{"formula": "calcium manganese nitride Ca8Mn3N8", "sg": "C2/m", "xc": "DFT-r2SCAN", "average volume per atom [Å³/atom]": 16.1}
{"formula": "BaLaPd2Sn4", "sg": "Amm2", "xc": "DFT-r2SCAN", "average volume per atom [Å³/atom]": 26.7}